Simulation summary

| Formula | Space group | System | Theory | Surface energy [J/m2] |
|---|---|---|---|---|
| CuAu-ordered InAlAs2 | P-4m2 | (112) surface, ending in As over InAl | r2SCAN+rVV10 | 0.8 |
| tetragonal Y4Ag3Au | #123 | (100) slab, terminated by a half-occupied layer of Y, with Ag3Au beneath | r2SCAN | 1.4 |